Simulation summary

crystal	space group	system	method	remark	net f spin on the atom (in its PAW sphere) [electrons]
HfZrO4	Pc	Sc on Hf's site next to Sr on Hf's site, polar orthorhombic phase, Hf and Zr in alternate (001) planes, charge 0, spin 1/2, about C1 symmetry, nucleus: Sr with 8 O at 2.32 to 3.12 Å, part of the defect, 2.32 Å from the atom with the most spin	hybrid DFT (HSE06)	a lower, rearranged state exists	0.003